First-principles data

Crystal & Space group & Case & Functional & Result \\
\hline
Y2MnGa3 & P63/mmc & - & r2SCAN+rVV10 & electronic density of states near the Fermi level (within about 0.4 eV) 0.546 states/eV per atom; spin polarisation near the Fermi level 7.67 %; highest spin magnetic moment among all atomic sites 3.823 μB \\
ScHfTi2Sb2 & I4mm & substitutional tantalum impurity at the titanium site, sublattice concentration 1/10 & DFT (LDA) & electronic density of states near the Fermi level (within about 0.4 eV) 0.826 states/eV per atom \\